At the MACE-MPA-0 (machine-learned potential) level, BaLiSH (P4/nmm) shows an E_f of -1.1 eV per atom. According to PBEsol, SnZn2Mg3 (P4/mmm) (remark: doubtful) has a density of electronic states g(E) within roughly 0.4 eV on either side of the Fermi level of 0.362 states/eV per atom. According to PBEsol, YTi2Co2 (Fmmm) has a computed band-gap energy of 0.0 eV. At the LDA level, Pb3ZrHf2 (Cmmm) shows a density of electronic states g(E) within roughly 0.2 eV on either side of the Fermi level of 0.452 states/eV per atom. According to HISS+SOC, Pb4S3Se (Pmmm) (remark: doubtful: the gap is so narrow that the bands may be inverted) has a direction-averaged hole mass m_h (harmonic mean) of 0.071 m_e. According to HSEsol+SOC, Zn3Cd2Se4Te (Imm2) (in the Mg2Zn3Se4Te lattice) has a computed smallest direct gap of 1.345 eV. At the r2SCAN level, NiMnCr4Se8 (F-43m) (remark: doubtful) shows a ρ of 5.479 g cm⁻³, a nearest-neighbor distance averaged over all atoms of 2.455 Å, a cell length a of 10.49 Å and a ⟨d_NN⟩ (Ni site, 4-fold coordination) of 2.385 Å. At the r2SCAN level, ZnPt5 (Cmmm) shows a V/N of 15 Å3/atom. According to PBEsol, Mg4GeSe5 (I4/m) has a transverse elastic wave velocity in the polycrystal of 3.038 km/s and a Debye temperature (elastic) of 365.4 K. According to r2SCAN, rubidium calcium chloride (Pm-3m) has a frequency of the lowest Γ-point optical mode (negative values denote imaginary frequencies) of 22.90 cm⁻¹. At the LDA level, Sn2TiSe6 (R-3) (remark: doubtful: it relaxed to a cell whose proportions differ from the given one's by over 8%; without LO-TO splitting) shows a highest-frequency Γ mode without LO–TO splitting of 260 cm⁻¹. According to PBEsol, AgNO3 (R-3c) (remark: without LO-TO splitting) has a highest-frequency Γ mode without LO–TO splitting of 1308 cm⁻¹. At the r2SCAN level, Y2SiGe3 (C222_1) shows a V/N of 21 Å3/atom. According to PET-OMat-S (machine-learned potential), chromium diboride (R-3m) (remark: without LO-TO splitting) has a highest-frequency Γ mode without LO–TO splitting of 1046 cm⁻¹. At the SevenNet-l3i5 (machine-learned potential) level, GaNi2Cd (P4/mmm) shows an E_f of -0.2 eV per atom. According to GFN1-xTB (tight binding), B2NP (P3m1) (ε_biax = +1% in the (10-10) plane) has a ΔE vs. the undeformed cell of 3.134 meV/atom and a mean biaxial stress (tension positive) of 5.477 GPa. According to rVV10, titanium triselenide (Cmcm) (in the TiS3 lattice) has a nearest-neighbor distance averaged over all atoms of 2.522 Å and an average distance from the Se site to its first coordination shell of 2.594 Å. At the rVV10 level, MoZrSe3Te (P3m1) (strained +3% in shear between [1-100] and [0001]) (remark: without LO-TO splitting) shows a highest-frequency Γ mode without LO–TO splitting of 277 cm⁻¹. At the rev-vdW-DF2 level, NbS2F2 (P-1) (remark: doubtful) shows a direction-averaged hole mass m_h (harmonic mean) of 3.647 m_e. According to EV93, chalcopyrite lithium indium sulfide has a computed band-gap energy of 2.9 eV. In experiments on LiInS2 (Pna21), the band gap is 3.59 eV (298 K). According to r2SCAN, Ni8CrV (P4/m) ((001) plane strained biaxially by +2.4%, remaining dimensions unchanged) (remark: without LO-TO splitting) has a highest-frequency Γ mode without LO–TO splitting of 253 cm⁻¹. At the BEEF-vdW level, niobium digermanide (I4/mmm) shows an E_f of -0.2 eV per atom. In experiments on NbGe2 (P6222), the formation enthalpy is -20.8 kcal/mol (298 K). At the HSE06 level, AlGa5P4As2 (P3m1) (-1% uniaxial strain parallel to [11-20]) shows a frequency of the lowest Γ-point optical mode (negative values denote imaginary frequencies) of 45.03 cm⁻¹. According to r2SCAN, SnCdCu2SSe3 (Cm) (under uniaxial strain of +3% in the [010] direction, other dimensions fixed) has a frequency of the lowest Γ-point optical mode (negative values denote imaginary frequencies) of 52.21 cm⁻¹.